First-principles data

Within r2SCAN+rVV10, HF adsorbed on amorphous HfO2 with 6.7 OH per nm² (coverage 0.84 per nm², reacted: split into F (on Hf) and H (on O), 1 F-H bond opened) (remark: not checked against measurements; one small patch, and a learned potential made the glass; other products may be lower) is found to have an energy change on reactive adsorption of the gas-phase molecule (negative if exothermic) of -1.55 eV.

NO on the Si(100)-(2×1):F surface, one F on every dimer atom (coverage 0.85 per nm², reacted: its N on 2 Si, its O on 1 Si, inserted into a surface bond, and in the surface 2 Si-Si bonds opened) was studied in RPBE-D3//r2SCAN+rVV10 (remark: not checked against measurements; other products may be lower), where its energy change on reactive adsorption of the gas-phase molecule (negative if exothermic) equals -1.41 eV.

Hf(NEt2)4 adsorbed on amorphous SiO2 with 4.1 OH per nm² (coverage 0.34 per nm², reacted: HfC16H41N4 (with H from the surface, on O)) was studied in r2SCAN+rVV10 (remark: this method missed its lab check; one small patch, and a learned potential made the glass; the surface is metastable, as it has a lower form; other products may be lower), where its energy change on reactive adsorption of the gas-phase molecule (negative if exothermic) equals -2.39 eV.

Within ωB97M-V//r2SCAN+rVV10, Hf(OEt)4 adsorbed on 4H-SiC(0001), with one OH on each top Si atom (coverage 0.56 per nm², reacted: HfC8H21O4 (with H from the surface, on O)) (remark: not checked against measurements; an idealized termination; counts from the monomer, though the vapour can be largely dimers; other products may be lower) is found to have an energy change on reactive adsorption of the gas-phase molecule (negative if exothermic) of -2.05 eV.